Computed values

PBEsol's harmonic phonons, and in part a learned potential's expansion of a structure that it relaxed and DFT didn't predicts that Si5O4Se6 in I-4, no. 82 has a zero-point renormalization of the band gap of -338 meV, a band gap shift ΔEg at 300 K with respect to the static-lattice value of -543 meV and a temperature derivative of the energy gap around 300 K of -1.020 meV/K.